Computed values

Gd3FeO6 in Cmc2_1 | r²SCAN+U | rms displacement along one axis at 298 K (Gd) 0.066 Å | rms displacement along one axis at 298 K (Fe) 0.070 Å | rms displacement along one axis at 298 K (O) 0.080 Å
CsMnCl3·2H2O in Pcca | r²SCAN+U | rms displacement along one axis at 298 K (Cs) 0.188 Å | rms displacement along one axis at 298 K (Mn) 0.138 Å | rms displacement along one axis at 298 K (O) 0.170 Å | rms displacement along one axis at 298 K (H) 0.214 Å | rms displacement along one axis at 298 K (Cl) 0.153 Å
HfCr2 in Fd-3m | r2SCAN | rms displacement along one axis at 298 K (Hf) 0.066 Å | rms displacement along one axis at 298 K (Cr) 0.068 Å
ScGaS3 in Pnma | r2SCAN | rms displacement along one axis at 298 K (Sc) 0.104 Å | rms displacement along one axis at 298 K (Ga) 0.108 Å | rms displacement along one axis at 298 K (S) 0.104 Å
Ag2Ga2SeS3 in C2 | r2SCAN | rms displacement along one axis at 298 K (Ag) 0.173 Å | rms displacement along one axis at 298 K (Ga) 0.108 Å | rms displacement along one axis at 298 K (Se) 0.119 Å | rms displacement along one axis at 298 K (S) 0.116 Å
Sc5Sb4S in I4/mmm | r2SCAN | rms displacement along one axis at 298 K (Sc) 0.118 Å | rms displacement along one axis at 298 K (Sb) 0.082 Å | rms displacement along one axis at 298 K (S) 0.107 Å
SrTc2O8 in R-3 | r2SCAN | rms displacement along one axis at 298 K (Sr) 0.117 Å | rms displacement along one axis at 298 K (Tc) 0.118 Å | rms displacement along one axis at 298 K (O) 0.155 Å
chalcopyrite lithium aluminum telluride | r²SCAN+rVV10 | rms displacement along one axis at 298 K (Li) 0.167 Å | rms displacement along one axis at 298 K (Al) 0.122 Å | rms displacement along one axis at 298 K (Te) 0.127 Å